Computed values

crystal & symmetry & method & volume-normalised absorption cross-section of a small spherical particle in water over 400–700 nm [μm²/μm³] & volume-normalised absorption cross-section of a small spherical particle in water over 700–1350 nm [μm²/μm³] \\
\hline
Mg2AuIn2 & I4/mmm & DFT-r2SCAN & 5.7 & 1.4 \\